MgSnP2 (space group I-42d, tetragonal) (temperature: 300) was studied in Boltzmann equation in PET-MAD, on a structure that the potential relaxed and DFT didn't, where its MLIP-BTE fraction of phonon thermal conductivity arising from intermode tunneling at 300 K equals 0.84 %, its relative weight of the four-phonon channel in the scattering of phonons that carry heat, from MLIP-based Boltzmann transport at 300 K equals 8.1 %, its phonon mean free path at 50% cumulative lattice thermal conductivity at 300 K (BTE, machine-learning potential) equals 220.5 nm, its κL along a at 300 K (MLIP, BTE) equals 15.84 W/mK, its lattice thermal conductivity κb at 300 K from BTE calculations with an ML potential equals 15.84 W/mK and its lattice contribution to the c-axis thermal conductivity at 300 K from Boltzmann transport theory with a machine learning potential (MLP) equals 17.06 W/mK.
Y4SiS3(100) (space group I4/mmm, tetragonal) was studied in r²SCAN, where its work function φ equals 2.74 eV.